Compound, Symmetry, Case, Method, Remark, Cell volume per atom [Å³/atom]
TiTa₄NbC₆, No. 8, [010] axis strained uniaxially by -3%, PBE, -, 10.9
PbC, No. 166, -, MACE-MPA-0 (machine-learned potential), doubtful: it relaxed to a cell whose proportions differ from the given one's by over 8%, 22.8